Calculated properties

We ran PBE on rhombohedral GaF3 (remark: without LO-TO splitting) and found that its maximum zone-center phonon frequency (no LO-TO splitting) is 621 cm⁻¹.
We ran PBE on TiSnS4 (Imma) (remark: without LO-TO splitting) and found that its maximum zone-center phonon frequency (no LO-TO splitting) is 344 cm⁻¹.